Compound  Space group  Case  Functional  Remark  Isotropic ²⁹Si hyperfine coupling a [MHz]  Axial ²⁹Si hyperfine coupling b (A∥ = a + 2b) [MHz]
4H-SiC  P63mc  P on C's site next to interstitial O, 4H polytype, charge 0, spin 1/2, on the quasi-cubic site of C, about C1 symmetry, nucleus: Si with 4 C at 1.91 to 1.93 Å, 3.18 Å from the atom with the most spin  HSE06  this charge is never the stable one; probably depends on the cell's size; sensitive to the k-mesh; the isotropic part lacks core polarization  -49.4  -0.38
zinc blende GeSi  -  vanadium in an interstitial position, an ordered alloy, charge 0, spin 1/2, about C3v symmetry, nucleus: Si with 4 Ge at 2.38 to 2.42 Å and 1 V at 2.53 Å, 2.53 Å from the atom with the most spin  r²SCAN on HSE06 geometries  the ground state is unsure; the isotropic part lacks core polarization  41.1  -0.90
Si-I  -  Se_Si–Se_Si pair, charge +1, spin 1/2, about D3d symmetry, nucleus: Si with 4 Si at 2.35 to 2.37 Å, 3.74 Å from the atom with the most spin, mean of 12 alike  HSE06  probably depends on the cell's size; sensitive to the k-mesh; the isotropic part lacks core polarization  -11.9  -0.49
zircon-type HfO4Si  -  Y_Hf–H_i pair, charge +1, spin 1/2, about C1 symmetry, nucleus: Si with 4 O at 1.60 to 1.68 Å, 1.68 Å from the atom with the most spin  r²SCAN on HSE06 geometries  the isotropic part lacks core polarization  20.0  -0.44
beta-N4Si3  -  Bi_Si defect, charge -2, spin 1/2, about Cs symmetry, nucleus: Si with 4 N at 1.67 to 1.78 Å, 3.46 Å from the atom with the most spin, mean of 2 alike  HSE06  the isotropic part lacks core polarization  1.71  -1.19
Si2N2O  Cmc21  Mn on Si's site, charge 0, spin 3/2, about C1 symmetry, nucleus: Si with 1 O at 1.62 Å and 3 N at 1.72 to 1.73 Å, 2.97 Å from the atom with the most spin  PBEsol on HSE06 geometries  the isotropic part lacks core polarization  -8.93  -0.88
α-quartz O2Si  -  C_Si–Hf_Si pair, charge +1, spin 1/2, about C1 symmetry, nucleus: Si with 4 O at 1.61 to 1.62 Å, 3.94 Å from the atom with the most spin  PBEsol on HSE06 geometries  the isotropic part lacks core polarization  2.22  -0.24